First-principles data

LAK on r²SCAN geometries run on low-density a-InGaZnO4 model with ρ = 5.53 g·cm⁻³, Ga atom (bonded to 4 O; 3.45 Å from the defect) at an O vacancy holding one H (charge -1; as H on metal; the missing O was bonded to 2 In and 1 Ga; nearest metals Ga at 2.0 Å, In at 2.6 Å, In at 2.9 Å, Ga at 2.9 Å and Zn at 3.3 Å) (remark: such values missed their lab check; a learned potential made the glass; metals trap two of the electrons, and in HSE06 such forms are almost never as stable as charge +1) finished: ⁷¹Ga C_Q = 10.1 MHz
r²SCAN-D4/SMD//B3LYP-D4 run on the aqueous cleavage of the Si-Si bond of SiH-Si at a corner of a ten-atom cage cut from silicon and capped with H, as on a (111) face (a cluster model of silicon) by F⁻, 3 further explicit waters, etchant at 1 mol/L, an alternative to the lowest path found, associative path (remark: this method missed its lab check; rough, as a constrained structure stands in for a saddle) finished: Δ‡G at 25 °C (greatest increase from the reactants or any preceding local minimum) = 109.5 kJ mol⁻¹
LC-ωPBE-D3(BJ)/SMD//B3LYP-D4 run on aq. reaction forming P(O)F(OH)2 plus H3PO4 from HF plus P(O)(OH)2(OP(O)(OH)2), 1 M undissociated species in pure water, implicit solvent only (remark: checked against only a few measurements; the continuum hydrates HF too weakly) finished: ΔrG(25 °C) = -32.3 kJ mol⁻¹
a mean-field microkinetic model on r²SCAN+rVV10//rev-vdW-DF2 (worse than guessing on published processes) run on thermal ALD of Mo on Mo(321) from Mo(C6H6)2, then NH3, doses: 10 Pa for 2 s then 100 Pa for 10 s, with 5 s purges (remark: this model missed its lab check; every site acts as a step edge in the model; the precursor already loosens a ligand as it lands; the model has no sink for the precursor's carbon, so any that stays limits growth; saturation is unsure, as dense layers rebuild the surface; no growth of Mo, with solid MoC favoured; that may be false, as this functional puts deposition too far uphill) finished: net growth per cycle of molybdenum at a deposition temperature of 200 °C = 0.00 atoms/nm²